According to PBEsol, hexagonal Hf6 Ni1 Se2 (P-62m) has a bulk modulus of 142 GPa.